DFT results

At the HSE06 level, NbRh (space group P4/mmm) (+1.6% biaxial strain in the (100) plane, other dimensions held) shows a lowest optical phonon at the zone centre (negative if imaginary) of 144.5 cm⁻¹.
According to GGA-PBEsol, InAlBP3 (space group Cm) has a lowest optical phonon at the zone centre (negative if imaginary) of 86.16 cm⁻¹.